Q: What does RPBE give for a sheet of YCI (space group C2/m) (2 layers)?
A: The average DOS within approximately ±0.2 eV of the Fermi level is 0.288 states/eV per atom.

Task: estimate the PET-OMat-S (machine-learned potential) result for Ni4HfAsP (space group Cmmm).
Answer: bulk modulus K 184 GPa

Q: What does revTPSS give for neutral Mo on the Hf site (3-fold site) in MoHfCN (space group P3) (36-atom cell)?
A: The average DOS within approximately ±0.4 eV of the Fermi level is 0.280 states/eV per atom.

Task: estimate the PBEsol result for palladium monosilicide (001) (space group P4/nmm) (10.1 Å film).
Answer: calculated bandgap energy 0.00 eV
As measured, bulk PdSi (B31, Pnma) has a band gap of 0 eV (a metal, no gap).

Task: estimate the PBEsol result for Al4PSb2As (space group Pmm2).
Answer: hole effective mass m_h* harmonically averaged over directions 0.212 m₀, Voigt–Reuss–Hill shear modulus 34.29 GPa, aggregate Young's modulus Y (VRH) 87.37 GPa, highest zone-center phonon frequency of the computed cell 385.6 cm⁻¹, mixing enthalpy with respect to Pmm2 Al4PAs3 and Pmm2 Al4PSb3 25.89 meV per atom and Hill-averaged Poisson ratio 0.274

Q: What does PBE give for a neutral Al-site vacancy (next to 8 Al, 3 Nb and 1 Ta) in ordered Ta0.5Nb0.5Al3 (space group C2/m) (24-atom cell)?
A: The average DOS within approximately ±0.4 eV of the Fermi level is 0.384 states/eV per atom.

Task: estimate the PBEsol result for a neutral Ge-site vacancy (site 1 of 5) in ordered Si0.5Ge2.5N4 (space group Pm) (28-atom cell, from the pure elements).
Answer: defect formation energy 9.33 eV

Task: estimate the revPBE result for B1 lithium hydride (001) (10.1 Å film) (remark: doubtful: it includes the strain energy of another functional's geometry).
Answer: surface formation energy 0.23 J m-2

Q: What does PBE give for In2Al2CdMgS8 (space group Imm2) (remark: doubtful)?
A: The hole effective mass m_h* harmonically averaged over directions is 1.139 m₀.

Task: estimate the PBEsol result for ordered In0.5Ga0.5N (100) (space group Pmn21) (6.7 Å film).
Answer: average nearest-neighbor distance 1.937 Å, slab thickness between the outermost nuclei 5.331 Å and min. internuclear distance 1.839 Å

Q: What does r2SCAN give for K at the Ba position in PtBaSi3 (space group I4mm) (1 in 5)?
A: The substitution energy E_sub is 1.83 eV.

Q: What does SCAN give for a neutral Ge-on-Si antisite in Si4GeC3 (space group P-43m) (32-atom cell, from the pure elements) (remark: doubtful: it includes the strain energy of another functional's geometry)?
A: The defect formation energy is 0.86 eV.

Q: What does PBE give for Al3ScO6 (10-10) (space group P-3m1) (8.2 Å film)?
A: The average nearest-neighbor distance is 1.857 Å, the slab thickness between the outermost nuclei is 7.820 Å and the min. internuclear distance is 1.744 Å.

Task: estimate the PBE result for a neutral Cu vacancy in Al2Cu (space group P-3m1) (27-atom cell, Cu-rich).
Answer: defect formation energy 0.80 eV

Q: What does PBE give for rutile MgF2 (space group P42/mnm)?
A: The calculated bandgap energy is 6.82 eV.
When it is measured, the band gap is 12.2 eV.

Task: estimate the PBE+D3(BJ) result for an atomically thin sheet of 6R-tantalum(IV) selenide (space group R3m) (2 layers).
Answer: average nearest-neighbor distance 2.597 Å, vertical height h between the lowest and highest atoms 9.546 Å and mean interlayer distance 6.195 Å